First-principles data

When potassium hexafluoroiridate(V) (No. 166) is calculated with GGA-PBEsol, the largest single-site spin moment (m_max) is 1.228 Bohr magnetons.

We ran r²SCAN on KFeO6Cl (No. 149) (under 5 GPa pressure) and found that its largest single-site spin moment (m_max) is 1.742 Bohr magnetons.